r2SCAN run on amorphous In-Zn oxide (In:Zn = 1:2), 13 O atoms (those within 4 Å of the defect) at an O vacancy holding one H (charge +1; as H on metal; the missing O was bonded to 2 In and 2 Zn; nearest metals Zn at 2.0 Å, Zn at 2.1 Å, In at 2.1 Å, In at 2.4 Å and Zn at 3.4 Å) (remark: not checked against measurements; a learned potential made the glass; without the cell's charged background, about 0.2 eV higher per unit of positive charge) finished: mean O 1s ΔBE (initial state, same atoms, defective minus defect-free) = 0.21 eV